First-principles data

| Compound | Space group | System | Functional | Remark | Result |
|---|---|---|---|---|---|
| planar-constrained hexagonal h-GaN with 25% of the cations replaced by Be and 25% by Sn | - | zero stress, one Ga₂₄Be₁₂Sn₁₂N₄₈ special quasirandom structure (SQS) | r2SCAN+rVV10 | not checked against measurements | a-axis lattice constant 3.269 Å; cell length c 4.893 Å |
| zinc-blende GaP | F-43m | Hg on Ga's site, charge -1, atom: P with 3 Ga at 2.32 Å and 1 Hg at 2.49 Å, 2.5 Å from the defect | HSE06 ΔSCF on r2SCAN geometries | such values missed their lab check, which had only other elements; one k-point can split like atoms by about 0.3 eV | P 2p binding energy shift with respect to the pristine bulk -0.64 eV |
| cubic indium oxide | - | Rh_In, charge +2, spin 1, on the In site with 6 O at a mean 2.18 Å, about Ci symmetry, nucleus: O with 1 Rh at 2.02 Å and 3 In at 2.22 to 2.28 Å, 2.02 Å from the atom with the most spin, mean of 2 alike | PBEsol on HSE06 geometries | - | a_iso(¹⁷O) -0.49 MHz; uniaxial hyperfine constant b of the oxygen-17 nucleus (A∥ = a + 2b) -2.38 MHz; eQV_zz/h at the ¹⁷O nucleus -4.68 MHz; atomic spin population (Voronoi partitioning) 0.021 electrons |
| clean In₀.₅Ga₀.₅As(110) | - | O atom (bonded to Mo, and to Ga of the surface) of intact adsorbed MoO2Cl2, adsorbed at an areal density of 0.69/nm² | PBEsol ΔSCF on r2SCAN+rVV10 geometries | its lab check passed, but had no case like this; the alloy is an ordered stand-in; less sure, as electrons probably drifted into a level that the hole pulls down | O 1s BE (vs. E_vac of the adsorbate-free surface, one-point calibration to experiment) 535.93 eV |
| Si₂₈B₆P₄O₇₅ model of BPSG with three B and two P for every 14 Si | - | reaction Si-O + CH3OH → Si-OCH3 + H-O of one molecule with one Si-O bond, one site selected for a low-lying product, d(Si–O) = 1.64 Å, ∠Si–O–P = 137°, attacked Si with 4 O neighbors, leaving O with 1 P and 1 Si | r2SCAN on r2SCAN+rVV10 geometries | the same calculation in r2SCAN+rVV10 missed its lab check on reaction energies; the glass is a bond-switching model | net reaction energy E_rxn (reference: molecule in vacuum and empty glass matrix, negative values favorable) -0.35 eV |
| (0001) surface of β-Si₃N₄ bearing 6.0 NH₂ and 6.0 NH per square nanometer | - | band of the N-H stretch of weakly hydrogen-bonded NH bonded to two Si (one mode per cell) at the reacting site after the step N-H* + SiHCl3 → N-SiHCl2* + HCl, simulation cell of 1.5 nm² | PBEsol | not checked against measurements; the product may have lower forms; rough, from few k-points | IR intensity per cell summed over both in-plane directions 110 km/mol |
| bare W(110) | - | reaction Et* + H* → C2H6 (ligand's removal by adsorbed hydrogen; following C2H6 → Et* + H*), 1.13 nm² cell | r2SCAN+rVV10 | - | Bader charge of the reacting H atom at the transition state -0.18 e |
| silicon-I | - | (B_Si–Ga_Si) defect complex, net magnetization 0 μB (q = 0), 1 μB (q = -1) | HISS | the spin is unsure; such values missed their lab check | Eem^vert (e⁻ capture, initial q = 0) 0.52 eV; vertical defect-to-conduction-band transition energy, initial charge -1 1.33 eV; vertical PL energy, valence band hole captured by the defect at q = -1 0.09 eV; vertical photoionisation energy for hole release from charge state 0 0.90 eV |
| the aqueous oxidation of the Ge-H bond of Ge(SiH3)2(OH)-H (a cluster model of SiGe) by H2O2 | - | 3 further explicit waters, etchant at 1 mol/L, multistep oxidation | LC-ωPBE-D3(BJ)/SMD//B3LYP-D4 | this method missed its lab check | Gibbs free energy of the reactant complex relative to the separated reactants at 25 °C 21.0 kJ mol⁻¹; Gibbs energy change at 25 °C on going from the separated reactants to transition state 1 (Ge-O formation accompanied by 3 H transfers) 103.3 kJ mol⁻¹; free energy of the adduct intermediate relative to the isolated reactants at 25 °C 93.7 kJ mol⁻¹; Gibbs free energy of TS2 (H–O bond formation, Ge–H and O–O bond cleavage) relative to the separated reactants at 25 °C 173.7 kJ mol⁻¹; product-complex free energy at 25 °C, referenced to the free reactants -363.2 kJ mol⁻¹ |
| amorphous In-Ga-Zn oxide (In:Ga:Zn = 1:4:1) | - | In atom (with a share of the trapped electrons; neighbours O at 2.14, 2.19, 2.25 and 2.58 Å; H at 2.10 Å; nearest metal Ga at 2.63 Å; 1.72 Å from the defect) at an O vacancy holding one H (charge -1; as H on metal; the missing O was bonded to 1 In and 2 Ga; nearest metals In at 1.7 Å, Ga at 1.9 Å, Ga at 1.9 Å, Ga at 3.2 Å and Ga at 3.6 Å) | LAK on r2SCAN geometries | such values missed their lab check, which had only other elements; a learned potential made the glass; metals trap two of the electrons, and in HSE06 such forms are almost never as stable as charge +1 | indium-115 quadrupolar coupling C_Q 221 MHz; asymmetry parameter of the nuclear quadrupole interaction 0.73 |
| gas-phase ligand-exchange reaction TaH₂Br₃ + SiH₄ → TaH₃Br₂ + SiH₃Br | - | - | ωB97M-V//ωB97X-D3(BJ) | not checked against measurements | enthalpy barrier at 298 K with respect to the free reactants on the singlet potential energy surface 75.8 kJ mol⁻¹ |
| 4-layer GaS with AbbA CaaC AccA CaaC stacking | - | stacking sequence read from the bottom up, capital letters denote anions | rev-vdW-DF2 with spin-orbit coupling | not checked against measurements | VB maximum position w.r.t. the vacuum above the slab (at 0.07 of the Γ→K segment) -5.928 eV; wavefunction weight on layer 1 from the bottom at the valence band edge Ev 16 %; wavefunction weight on layer 2 from the bottom at the valence band edge Ev 37 %; wavefunction weight on layer 3 from the bottom at the valence band edge Ev 34 %; wavefunction weight on layer 4 from the bottom at the valence band edge Ev 13 %; conduction band edge at Γ with respect to the vacuum level above the slab -4.167 eV |
| amorphous oxide of Ga and Zn in the atomic ratio 1:2 | - | O atom (bonded to 1 Ga and 3 Zn; 2.65 Å from the defect) at an O vacancy (charge +2; the missing O was bonded to 1 Ga and 3 Zn; nearest metals Ga at 1.8 Å, Zn at 2.2 Å, Zn at 2.3 Å, Zn at 2.3 Å and Zn at 3.1 Å) | HSE06 on r2SCAN geometries | such values missed their lab check; a learned potential made the glass | ¹⁷O NMR quadrupolar coupling parameter C_Q 2.91 MHz |
| amorphous AlOF | - | ligand transfer F* + B(CH3)3 → CH3* + BF(CH3)2, which hands CH3 to a top Al atom (originally bonded to 4 F and 2 O), 1.39 nm² cell | transition-state theory on r2SCAN+rVV10 | this method missed its lab check on barriers; one site of one small amorphous model; the starting site has a lower form | base-10 logarithm of the forward rate constant in s⁻¹ at 150 °C, with the adsorbed state as the initial state -5.5; base-10 logarithm of the forward rate constant in s⁻¹ at 250 °C, with the adsorbed state as the initial state -2.2; base-10 logarithm of the forward rate constant in s⁻¹ at 350 °C, with the adsorbed state as the initial state 0.1 |
| Sc₂O₃ (amorphous) | - | reaction Sc-O + HF → Sc-F + H-O of one molecule with one Sc-O bond, at one 2.45 Å bond picked as typical, with the attacked Sc bonded to 7 O, and the leaving O to 5 Sc at angles of 89°, 89°, 92° and 155° to the bond | PBE0-D3(BJ) on r2SCAN+rVV10 geometries | the same calculation in r2SCAN+rVV10 missed its lab check on reaction energies; a learned potential made the glass; other bonds change too; the search is unsure in glasses with a metal; the molecule falls apart with no barrier; the attacked bond doesn't fully break | net reaction energy E_rxn (reference: molecule in vacuum and empty glass matrix, negative values favorable) 0.09 eV |
| near-interface Ga dangling bond (three N neighbours) with an extra O, Al₂SiO₅ on GaN(0001) | - | 0.8 Å deep in GaN, interface 1, Ga-face (0001) GaN/Al₂SiO₅ | HSE06 | one site in one model; the passivant also bonds to other atoms | integrated spin density in charge state +1 0.00 μB; shortest bond length of the O atom, to O, charge state +1 1.451 Å; IAO charge of the O atom, charge state +1 -0.43 e |
| indium phosphide (InP) | #216 | substitutional Si on the In site at the P core of the Lomer edge dislocation, Burgers vector 1/2⟨110⟩, line along ⟨110⟩, glide plane (001), core structure: 5/7 ring, one defect per 16.7 Å of line | HSE06 on r2SCAN geometries | not checked against measurements; the crystal between the cell's cores is strongly sheared | stable q (core site, EF − EV = Eg/2) 1 e; equilibrium charge state q in the bulk for EF = E_VBM + Eg/2 1 e |
| Ni2Al3 | P-3m1 | V migration by the vacancy mechanism, on Al's site, paired with a vacancy of Al | PBEsol on r2SCAN geometries | not checked against measurements; an upper bound; activation energies built on it missed their lab check | barrier to migration parallel to the (001) plane 0.80 eV; upper bound on the barrier to 3D long-range migration, Em 0.99 eV; energy of the highest solute–vacancy exchange transition state above the lowest-energy solute–vacancy pair 0.80 eV |
| Ba-substituted rocksalt SrO (8 Ba_Sr per 16-f.u. cell) | - | single quasirandom supercell with P1 symmetry at zero stress, pseudocubic axes a, b, c from shortest to longest | PBEsol on r2SCAN+rVV10 geometries | not checked against measurements | mean Born effective charge Z*aa of Ba 2.74 e; average Z*bb(Ba) 2.76 e; average c-axis Born charge of barium 2.76 e; mean Born effective charge Z*aa of Sr 2.47 e; average Z*bb(Sr) 2.46 e; average c-axis Born charge of strontium 2.46 e |
| C | Fd-3m | Er on C's site, charge +1, no free-carrier scattering | r2SCAN + T-matrix and Boltzmann transport | this method missed its lab check on dopants that give free carriers; may not be converged in the phonon mesh; rough, as its electronic state depends on the k-points; its structure depends on the supercell's size | defect density threshold for 10% suppression of κph at T = 300 K 7.7e+17 cm⁻³; defect density threshold for 50% suppression of κph at T = 300 K 1e+19 cm⁻³ |
| (001)-oriented ferroelectric PbZr₀.₅Ti₀.₅O₃ film (P4mm) sandwiched between short-circuited iridium-terminated IrAl(001) electrodes | - | 17 cation planes thick, ending in PbO, ordered alloy, CsCl-type IrAl strained to fit the film, abrupt single-domain model | PBEsol with a finer k-mesh on r2SCAN+rVV10 geometries | the same calculation in r2SCAN+rVV10 missed its lab check; the electrode is strained by up to 5.7%; includes any change in the interface's bonding | change in electron barrier height on polarisation reversal (pointing away from the electrode minus towards it) -0.05 eV |
| amorphous InGaZnO₄ with a low mass density of 5.24 g cm⁻³ | - | Ga atom (bonded to 4 O; 2.70 Å from the defect) at an O vacancy with one H 3.9 Å away (charge -1; as H on metal; the missing O was bonded to 2 In and 1 Ga; the metals nearest to the vacant site are In at 1.6 Å, In at 2.0 Å, In at 2.9 Å, In at 3.5 Å and Ga at 3.5 Å) | HSE06 on r2SCAN geometries | such values missed their lab check; a learned potential made the glass; metals trap two of the electrons, and in HSE06 such forms are almost never as stable as charge +1 | gallium-71 quadrupolar coupling C_Q 9.3 MHz |
| antipolar orthorhombic (Pbca) Hf0.5Zr0.5O2 with K on 6.25% of the cation sites and compensating vacancies on 4.69% of the O sites | - | stress-free, one quasi-random Hf15Zr15K2O61 cell | r2SCAN+rVV10 | not checked against measurements; a more distorted form of the stress-free polar phase is lower | energy relative to the polar o-phase (Pca2_1) -27.6 meV per formula unit |
| gaseous IrCp(C2H4)(CO) | - | name: carbonyl(cyclopentadienyl)(ethylene)iridium | G0W0@ωB97X-D3(BJ)//ωB97X-D3(BJ) | not checked against measurements | BE of occupied level 19 (levels counted from the highest, degeneracies grouped) 23.8 eV; BE of occupied level 20 (levels counted from the highest, degeneracies grouped) 27.3 eV; BE of occupied level 21 (levels counted from the highest, degeneracies grouped) 33.6 eV |